DFT results

AlB2P3O12 [P1] by r2SCAN => static dielectric constant 4.0
Cd3Si6P8 [P4332] by r2SCAN, of the electrons alone, at long wavelengths => birefringence Δn 0.000, RI 3.120
Rb6HgSe4 [P63mc] by r2SCAN+rVV10 => lowest optical phonon frequency at Γ 36 1/cm, highest optical phonon frequency for q → 0 including the nonanalytic term 162 1/cm, average polar-mode frequency ⟨ω⟩ 96 1/cm
Ba2SrNbO5(OH) [P1] by HSE06 => theoretical electronic band gap 5.08 eV
Nb3AuB4 [Pmmm] by r2SCAN => mean atomic volume 11.4 Å³ per atom
LaRu2Si2 [I4/mmm] by linear response in PBEsol => electron-phonon coupling constant 0.25
AgMgInBr6 [P312] by r2SCAN => electron DOS mass 0.46 m_0, lightest principal electron mass 0.46 m_0, heaviest principal electron mass 0.51 m_0, vertical energy gap from the conduction band edge to the next band up 2.19 eV, r2SCAN DOS effective mass of holes 8.61 m_0, m_h* along the lightest direction 1.47 m_0
ordered Rb0.5K0.5I [Fm-3m] by HSE06 => theoretical smallest valence-to-conduction band separation at the same k-point 4.80 eV